Mg2Ir5BeB2 (space group P4/mbm), r2SCAN structure / HSE06 + Boltzmann transport with a constant mean free path (remark: the same calculation in r2SCAN missed its lab check; may not be converged; so anisotropic that a polycrystal's value can lie far from the mean) / ordinary weak-field Hall coefficient at 295 K (negative if electron-like) (field along a) 2.57 ×10⁻¹⁰ m³/C / ordinary weak-field Hall coefficient at 295 K (negative if electron-like) (field along c) -0.284 ×10⁻¹⁰ m³/C / ordinary weak-field Hall coefficient at 295 K (negative if electron-like) (averaged over directions) 1.62 ×10⁻¹⁰ m³/C
orthorhombic CoSb2, relaxed using the r2SCAN functional, c the shortest axis and b the longest / PBEsol + Boltzmann transport with a constant mean free path (remark: the same calculation in r2SCAN missed its lab check; a component's sign depends on the scattering that is assumed; so anisotropic that a polycrystal's value can lie far from the mean) / ordinary weak-field Hall coefficient at 295 K (negative if electron-like) (field along a) 1.03 ×10⁻¹⁰ m³/C / ordinary weak-field Hall coefficient at 295 K (negative if electron-like) (field along b) 1.02 ×10⁻¹⁰ m³/C / ordinary weak-field Hall coefficient at 295 K (negative if electron-like) (field along c) 19.0 ×10⁻¹⁰ m³/C / ordinary weak-field Hall coefficient at 295 K (negative if electron-like) (averaged over directions) 7.01 ×10⁻¹⁰ m³/C
hexagonal Pt2Ca (space group P63/mmc), cell and coordinates from the r²SCAN meta-GGA / PBEsol + Boltzmann transport with a constant mean free path (remark: the same calculation in r2SCAN missed its lab check; a component's sign depends on the scattering that is assumed) / ordinary weak-field Hall coefficient at 295 K (negative if electron-like) (field along a) -5.43 ×10⁻¹⁰ m³/C / ordinary weak-field Hall coefficient at 295 K (negative if electron-like) (field along c) -2.37 ×10⁻¹⁰ m³/C / ordinary weak-field Hall coefficient at 295 K (negative if electron-like) (averaged over directions) -4.41 ×10⁻¹⁰ m³/C
PtIn (space group C2/m), r2SCAN structure, axes b < c < a / PBEsol + Boltzmann transport with a constant relaxation time (remark: the same calculation in r2SCAN missed its lab check on Hall coefficients for a constant mean free path; so anisotropic that a polycrystal's value can lie far from the mean) / ordinary weak-field Hall coefficient at 295 K (negative if electron-like) (averaged over directions) 1.79 ×10⁻¹⁰ m³/C
trigonal Pb2Li7 (space group P-3m1), cell and coordinates from the r²SCAN meta-GGA / r2SCAN + spin-orbit coupling + Boltzmann transport with a constant mean free path (remark: the same calculation in r2SCAN missed its lab check; so anisotropic that a polycrystal's value can lie far from the mean) / ordinary weak-field Hall coefficient at 295 K (negative if electron-like) (field along a) 7.92 ×10⁻¹⁰ m³/C / ordinary weak-field Hall coefficient at 295 K (negative if electron-like) (field along c) 11.3 ×10⁻¹⁰ m³/C / ordinary weak-field Hall coefficient at 295 K (negative if electron-like) (averaged over directions) 9.05 ×10⁻¹⁰ m³/C
L12 Ag3Mg, cell and coordinates from the r²SCAN meta-GGA / HSE06 + Boltzmann transport with a constant mean free path (remark: the same calculation in r2SCAN missed its lab check) / ordinary weak-field Hall coefficient at 295 K (negative if electron-like) -0.328 ×10⁻¹⁰ m³/C
rock salt PdH, cell and coordinates from the r²SCAN meta-GGA / HSE06 + Boltzmann transport with a constant relaxation time (remark: the same calculation in r2SCAN missed its lab check on Hall coefficients for a constant mean free path; the lattice has imaginary phonons at 295 K in one or more functionals) / ordinary weak-field Hall coefficient at 295 K (negative if electron-like) -0.604 ×10⁻¹⁰ m³/C
hexagonal TaPbS2 (space group P63/mmc), cell and coordinates from the r²SCAN meta-GGA / LAK + Boltzmann transport with a constant mean free path (remark: the same calculation in r2SCAN missed its lab check; may not be converged; so anisotropic that a polycrystal's value can lie far from the mean) / ordinary weak-field Hall coefficient at 295 K (negative if electron-like) (field along a) 10.7 ×10⁻¹⁰ m³/C / ordinary weak-field Hall coefficient at 295 K (negative if electron-like) (field along c) 5.95 ×10⁻¹⁰ m³/C / ordinary weak-field Hall coefficient at 295 K (negative if electron-like) (averaged over directions) 9.11 ×10⁻¹⁰ m³/C
tetragonal PdSe (space group P42/m), cell and coordinates from the r²SCAN meta-GGA / r2SCAN + spin-orbit coupling + Boltzmann transport with a constant relaxation time (remark: the same calculation in r2SCAN missed its lab check on Hall coefficients for a constant mean free path; its Fermi surface is small, so slight doping could change this greatly; it has a gap, or nearly one, in some functional, so may be no metal) / ordinary weak-field Hall coefficient at 295 K (negative if electron-like) (field along a) -584 ×10⁻¹⁰ m³/C / ordinary weak-field Hall coefficient at 295 K (negative if electron-like) (field along c) -622 ×10⁻¹⁰ m³/C / ordinary weak-field Hall coefficient at 295 K (negative if electron-like) (averaged over directions) -597 ×10⁻¹⁰ m³/C
ZrRuSi (space group P-62m), r2SCAN structure / r2SCAN + spin-orbit coupling + Boltzmann transport with a constant relaxation time (remark: the same calculation in r2SCAN missed its lab check on Hall coefficients for a constant mean free path; so anisotropic that a polycrystal's value can lie far from the mean) / ordinary weak-field Hall coefficient at 295 K (negative if electron-like) (field along a) -1.05 ×10⁻¹⁰ m³/C / ordinary weak-field Hall coefficient at 295 K (negative if electron-like) (field along c) -7.09 ×10⁻¹⁰ m³/C / ordinary weak-field Hall coefficient at 295 K (negative if electron-like) (averaged over directions) -3.06 ×10⁻¹⁰ m³/C
SrHg (space group Pm-3m) / RPBE + Boltzmann transport with electron-phonon scattering (remark: the same calculation in r2SCAN missed its lab check on Hall coefficients for a constant mean free path) / ordinary weak-field Hall coefficient at 295 K (negative if electron-like) 0.836 ×10⁻¹⁰ m³/C / phonon-limited Hall mobility at 295 K 3.8 cm²/(V s)
MnP-type IrSi (space group Pnma), structure optimized with r2SCAN, axes chosen so that c > a > b / r2SCAN + spin-orbit coupling + Boltzmann transport with a constant mean free path (remark: the same calculation in r2SCAN missed its lab check; the lattice has imaginary phonons at 295 K in one or more functionals; so anisotropic that a polycrystal's value can lie far from the mean) / ordinary weak-field Hall coefficient at 295 K (negative if electron-like) (field along a) 5.34 ×10⁻¹⁰ m³/C / ordinary weak-field Hall coefficient at 295 K (negative if electron-like) (field along b) 7.79 ×10⁻¹⁰ m³/C / ordinary weak-field Hall coefficient at 295 K (negative if electron-like) (field along c) 2.82 ×10⁻¹⁰ m³/C / ordinary weak-field Hall coefficient at 295 K (negative if electron-like) (averaged over directions) 5.32 ×10⁻¹⁰ m³/C
WC-type ZrTe, cell and coordinates from the r²SCAN meta-GGA / r2SCAN + Boltzmann transport with a constant relaxation time (remark: this method missed its lab check on Hall coefficients for a constant mean free path; its Fermi surface is small, so slight doping could change this greatly; a component's sign depends on the scattering that is assumed) / ordinary weak-field Hall coefficient at 295 K (negative if electron-like) (field along a) 438 ×10⁻¹⁰ m³/C / ordinary weak-field Hall coefficient at 295 K (negative if electron-like) (field along c) 194 ×10⁻¹⁰ m³/C / ordinary weak-field Hall coefficient at 295 K (negative if electron-like) (averaged over directions) 357 ×10⁻¹⁰ m³/C
rhombohedral Rh3ScSi7 (space group R-3c), cell and coordinates from the r²SCAN meta-GGA / r2SCAN + Boltzmann transport with a constant mean free path (remark: this method missed its lab check; the mean Hall coefficient's sign depends on the scattering that is assumed; so anisotropic that a polycrystal's value can lie far from the mean) / ordinary weak-field Hall coefficient at 295 K (negative if electron-like) (field along a) -18.3 ×10⁻¹⁰ m³/C / ordinary weak-field Hall coefficient at 295 K (negative if electron-like) (field along c) -21.8 ×10⁻¹⁰ m³/C / ordinary weak-field Hall coefficient at 295 K (negative if electron-like) (averaged over directions) -19.5 ×10⁻¹⁰ m³/C
B2 GaIr, cell and coordinates from the r²SCAN meta-GGA / LAK + Boltzmann transport with a constant mean free path (remark: the same calculation in r2SCAN missed its lab check; the mean Hall coefficient's sign depends on the scattering that is assumed) / ordinary weak-field Hall coefficient at 295 K (negative if electron-like) -1.98 ×10⁻¹⁰ m³/C
orthorhombic Pd5Ba2Ge4 (space group Cmce), relaxed using the r2SCAN functional, c the shortest axis and b the longest / r2SCAN + spin-orbit coupling + Boltzmann transport with a constant relaxation time (remark: the same calculation in r2SCAN missed its lab check on Hall coefficients for a constant mean free path; so anisotropic that a polycrystal's value can lie far from the mean) / ordinary weak-field Hall coefficient at 295 K (negative if electron-like) (field along a) -3.48 ×10⁻¹⁰ m³/C / ordinary weak-field Hall coefficient at 295 K (negative if electron-like) (field along b) 8.77 ×10⁻¹⁰ m³/C / ordinary weak-field Hall coefficient at 295 K (negative if electron-like) (field along c) 10.6 ×10⁻¹⁰ m³/C / ordinary weak-field Hall coefficient at 295 K (negative if electron-like) (averaged over directions) 5.31 ×10⁻¹⁰ m³/C
Zr2Al (space group I4/mcm), r2SCAN structure / HSE06 + Boltzmann transport with a constant mean free path (remark: the same calculation in r2SCAN missed its lab check) / ordinary weak-field Hall coefficient at 295 K (negative if electron-like) (field along a) -0.534 ×10⁻¹⁰ m³/C / ordinary weak-field Hall coefficient at 295 K (negative if electron-like) (field along c) 3.65 ×10⁻¹⁰ m³/C / ordinary weak-field Hall coefficient at 295 K (negative if electron-like) (averaged over directions) 0.859 ×10⁻¹⁰ m³/C
hexagonal Hf5Ge3 (space group P63/mcm), cell and coordinates from the r²SCAN meta-GGA / PBEsol + Boltzmann transport with a constant mean free path (remark: the same calculation in r2SCAN missed its lab check) / ordinary weak-field Hall coefficient at 295 K (negative if electron-like) (field along a) -2.11 ×10⁻¹⁰ m³/C / ordinary weak-field Hall coefficient at 295 K (negative if electron-like) (field along c) 3.66 ×10⁻¹⁰ m³/C / ordinary weak-field Hall coefficient at 295 K (negative if electron-like) (averaged over directions) -0.190 ×10⁻¹⁰ m³/C
orthorhombic RhHfSi (space group Pnma), structure optimized with r2SCAN, axes chosen so that c > a > b / HSE06 + Boltzmann transport with a constant relaxation time (remark: the same calculation in r2SCAN missed its lab check on Hall coefficients for a constant mean free path; a component's sign depends on the scattering that is assumed) / ordinary weak-field Hall coefficient at 295 K (negative if electron-like) (field along a) -0.355 ×10⁻¹⁰ m³/C / ordinary weak-field Hall coefficient at 295 K (negative if electron-like) (field along b) 2.68 ×10⁻¹⁰ m³/C / ordinary weak-field Hall coefficient at 295 K (negative if electron-like) (field along c) 0.491 ×10⁻¹⁰ m³/C / ordinary weak-field Hall coefficient at 295 K (negative if electron-like) (averaged over directions) 0.940 ×10⁻¹⁰ m³/C
tetragonal Cu6Sr2P5 (space group I4/mmm), cell and coordinates from the r²SCAN meta-GGA / HSE06 + Boltzmann transport with a constant relaxation time (remark: the same calculation in r2SCAN missed its lab check on Hall coefficients for a constant mean free path) / ordinary weak-field Hall coefficient at 295 K (negative if electron-like) (field along a) 8.98 ×10⁻¹⁰ m³/C / ordinary weak-field Hall coefficient at 295 K (negative if electron-like) (field along c) 5.14 ×10⁻¹⁰ m³/C / ordinary weak-field Hall coefficient at 295 K (negative if electron-like) (averaged over directions) 7.70 ×10⁻¹⁰ m³/C
hexagonal Ni2SrGe (space group P63/mmc), cell and coordinates from the r²SCAN meta-GGA / LAK + Boltzmann transport with a constant mean free path (remark: the same calculation in r2SCAN missed its lab check; so anisotropic that a polycrystal's value can lie far from the mean) / ordinary weak-field Hall coefficient at 295 K (negative if electron-like) (field along a) -0.996 ×10⁻¹⁰ m³/C / ordinary weak-field Hall coefficient at 295 K (negative if electron-like) (field along c) 0.621 ×10⁻¹⁰ m³/C / ordinary weak-field Hall coefficient at 295 K (negative if electron-like) (averaged over directions) -0.457 ×10⁻¹⁰ m³/C
cubic IrBaP (space group P213), cell and coordinates from the r²SCAN meta-GGA / LAK + Boltzmann transport with a constant relaxation time (remark: the same calculation in r2SCAN missed its lab check on Hall coefficients for a constant mean free path) / ordinary weak-field Hall coefficient at 295 K (negative if electron-like) 11.6 ×10⁻¹⁰ m³/C
monoclinic Sn8Ba3Li4 (space group C2/m), r²SCAN geometry, b < c < a setting / PBEsol + Boltzmann transport with a constant relaxation time (remark: the same calculation in r2SCAN missed its lab check on Hall coefficients for a constant mean free path; a component's sign depends on the scattering that is assumed; so anisotropic that a polycrystal's value can lie far from the mean) / ordinary weak-field Hall coefficient at 295 K (negative if electron-like) (averaged over directions) -10.3 ×10⁻¹⁰ m³/C
orthorhombic Au3Y (space group Pmmn), r2SCAN cell and atomic positions, with b > c > a / PBEsol + Boltzmann transport with a constant relaxation time (remark: the same calculation in r2SCAN missed its lab check on Hall coefficients for a constant mean free path; the mean Hall coefficient's sign depends on the scattering that is assumed) / ordinary weak-field Hall coefficient at 295 K (negative if electron-like) (field along a) -3.33 ×10⁻¹⁰ m³/C / ordinary weak-field Hall coefficient at 295 K (negative if electron-like) (field along b) -2.92 ×10⁻¹⁰ m³/C / ordinary weak-field Hall coefficient at 295 K (negative if electron-like) (field along c) 0.709 ×10⁻¹⁰ m³/C / ordinary weak-field Hall coefficient at 295 K (negative if electron-like) (averaged over directions) -1.85 ×10⁻¹⁰ m³/C
B2 YMg (space group Pm-3m), r2SCAN structure / HSE06 + Boltzmann transport with a constant relaxation time (remark: the same calculation in r2SCAN missed its lab check on Hall coefficients for a constant mean free path; the mean Hall coefficient's sign depends on the scattering that is assumed) / ordinary weak-field Hall coefficient at 295 K (negative if electron-like) 0.659 ×10⁻¹⁰ m³/C
orthorhombic Mo2BC (space group Cmcm), relaxed using the r2SCAN functional, c the shortest axis and b the longest / PBEsol + Boltzmann transport with a constant mean free path (remark: the same calculation in r2SCAN missed its lab check; the lattice has imaginary phonons at 295 K in one or more functionals; so anisotropic that a polycrystal's value can lie far from the mean) / ordinary weak-field Hall coefficient at 295 K (negative if electron-like) (field along a) -1.55 ×10⁻¹⁰ m³/C / ordinary weak-field Hall coefficient at 295 K (negative if electron-like) (field along b) -1.68 ×10⁻¹⁰ m³/C / ordinary weak-field Hall coefficient at 295 K (negative if electron-like) (field along c) -2.70 ×10⁻¹⁰ m³/C / ordinary weak-field Hall coefficient at 295 K (negative if electron-like) (averaged over directions) -1.98 ×10⁻¹⁰ m³/C
rhombohedral Mo3Te4 (space group R-3), cell and coordinates from the r²SCAN meta-GGA / HSE06 + Boltzmann transport with a constant relaxation time (remark: the same calculation in r2SCAN missed its lab check on Hall coefficients for a constant mean free path; its Fermi surface is small, so slight doping could change this greatly; this method found a gap on its coarse mesh, which may be false; the mean Hall coefficient's sign depends on the scattering that is assumed) / ordinary weak-field Hall coefficient at 295 K (negative if electron-like) (field along a) -48.1 ×10⁻¹⁰ m³/C / ordinary weak-field Hall coefficient at 295 K (negative if electron-like) (field along c) 15.8 ×10⁻¹⁰ m³/C / ordinary weak-field Hall coefficient at 295 K (negative if electron-like) (averaged over directions) -26.8 ×10⁻¹⁰ m³/C
orthorhombic Ga2NiLu (space group Cmcm), r2SCAN cell and atomic positions, with b > c > a / HSE06 + Boltzmann transport with a constant relaxation time (remark: the same calculation in r2SCAN missed its lab check on Hall coefficients for a constant mean free path) / ordinary weak-field Hall coefficient at 295 K (negative if electron-like) (field along a) 1.66 ×10⁻¹⁰ m³/C / ordinary weak-field Hall coefficient at 295 K (negative if electron-like) (field along b) 5.71 ×10⁻¹⁰ m³/C / ordinary weak-field Hall coefficient at 295 K (negative if electron-like) (field along c) 3.63 ×10⁻¹⁰ m³/C / ordinary weak-field Hall coefficient at 295 K (negative if electron-like) (averaged over directions) 3.67 ×10⁻¹⁰ m³/C
hexagonal GaV2C (space group P63/mmc), cell and coordinates from the r²SCAN meta-GGA / r2SCAN + Boltzmann transport with a constant relaxation time (remark: this method missed its lab check on Hall coefficients for a constant mean free path) / ordinary weak-field Hall coefficient at 295 K (negative if electron-like) (field along a) -3.35 ×10⁻¹⁰ m³/C / ordinary weak-field Hall coefficient at 295 K (negative if electron-like) (field along c) 0.033 ×10⁻¹⁰ m³/C / ordinary weak-field Hall coefficient at 295 K (negative if electron-like) (averaged over directions) -2.22 ×10⁻¹⁰ m³/C
Lu2Mo2C3 (space group C2/m), r2SCAN structure, axes b < c < a / HSE06 + Boltzmann transport with a constant relaxation time (remark: the same calculation in r2SCAN missed its lab check on Hall coefficients for a constant mean free path; the mean Hall coefficient's sign depends on the scattering that is assumed; so anisotropic that a polycrystal's value can lie far from the mean) / ordinary weak-field Hall coefficient at 295 K (negative if electron-like) (averaged over directions) -4.58 ×10⁻¹⁰ m³/C
pyrite-type PdSb2, cell and coordinates from the r²SCAN meta-GGA / r2SCAN + spin-orbit coupling + Boltzmann transport with a constant relaxation time (remark: the same calculation in r2SCAN missed its lab check on Hall coefficients for a constant mean free path) / ordinary weak-field Hall coefficient at 295 K (negative if electron-like) 2.18 ×10⁻¹⁰ m³/C
cubic Zn7Mo (space group Fm-3m), cell and coordinates from the r²SCAN meta-GGA / r2SCAN + Boltzmann transport with a constant mean free path (remark: this method missed its lab check) / ordinary weak-field Hall coefficient at 295 K (negative if electron-like) -2.62 ×10⁻¹⁰ m³/C